First-principles data

Calculations on a substitutional Nb impurity in W (dopant: Nb, 3.12%) with DFT-PBEsol (remark: doubtful: the k-mesh, or the interpolation on it, may be too coarse) yield a D(E) averaged from about 0.4 eV below to about 0.4 eV above EF of 0.458 states/eV per atom.
With DFT (r2SCAN), we obtain for O on the N site in HfWN2 in P-6m2 (1 out of 18) a D(E) averaged from about 0.4 eV below to about 0.4 eV above EF of 0.205 states/eV per atom.
Calculations on neutral Si on the Nb site in NbSi3C4 in P3m1 (supercell size: 32 atoms) with DFT-PBEsol yield a D(E) averaged from about 0.4 eV below to about 0.4 eV above EF of 0.202 states/eV per atom.
Calculations on a neutral Ni vacancy in CoNiSi4 in P4/mmm (24-atom cell) with DFT-PBE yield a D(E) averaged from about 0.4 eV below to about 0.4 eV above EF of 0.250 states/eV per atom.
With DFT (r2SCAN), we obtain for Nb substituting for Ti in C54 TiSi2 in Fddd (8.33% Nb) a D(E) averaged from about 0.4 eV below to about 0.4 eV above EF of 0.317 states/eV per atom.
With DFT-PBEsol, we obtain for CoNi3Si8 in Pm-3m a D(E) averaged from about 0.4 eV below to about 0.4 eV above EF of 0.189 states/eV per atom.
Calculations on Sn3ZnO4 in Pm-3m with RPBE yield a D(E) averaged from about 0.4 eV below to about 0.4 eV above EF of 0.176 states/eV per atom.
With DFT (LDA), we obtain for S on the Ge site (next to 1 Ge and 3 Sn) in SnSi2Ge3 in P3m1 (1 out of 12) a D(E) averaged from about 0.4 eV below to about 0.4 eV above EF of 0.206 states/eV per atom.